Computed values

Formula & Space group & Method & Remark & Result \\
\hline
Cd$_2$SnSiP$_4$ & I-4, No. 82 & LDA & - & hole mass (harmonic mean over directions) 0.246 m_e \\
TiSi4C5 & P3m1 & r²SCAN+D3(BJ) & - & hole mass (harmonic mean over directions) 0.717 m_e \\
Sn$_2$HfS$_3$Se$_3$ & P3m1, No. 156 & rVV10 & - & hole mass (harmonic mean over directions) 0.694 m_e; shear modulus (Hill average) 19.37 GPa; Young's modulus (Hill average) 49.16 GPa; elastic constant C11 110.4 GPa; elastic constant C12 28.75 GPa \\
Na$_2$YInI$_6$ (sodium yttrium indium iodide) & R3, No. 146 & r²SCAN+rVV10+SOC & doubtful & hole mass (harmonic mean over directions) 1.400 m_e \\